Calculated properties

niobium tungsten molybdenum carbide (Nb2W2MoC5) (P3m1, no. 156) was studied in PBEsol, where its lowest optical phonon at the zone centre (negative if imaginary) equals 95.56 cm⁻¹, its resistivity from phonons at 300 K (in the basal plane) equals 24.82 μΩ cm, its resistivity from phonons at 300 K (along c) equals 99.22 μΩ cm, its electron-phonon coupling constant λ equals 0.562 and its electrons' mean free path at 300 K equals 4.665 nm.

sodium cadmium chloride (Na3Cd2Cl7) (I4/mmm, no. 139) was studied in HSE06, where its computed smallest direct gap equals 4.047 eV.